Computed values

orthorhombic NiGe in Pnma, (100) surface, 5.4 Å film; PBE; surface energy σ: 1.53 J/m²
Cd5SSe2Te2 in R3m, (11-20) surface, 8.9 Å film; Stillinger-Weber (force field); surface energy σ: 0.67 J/m²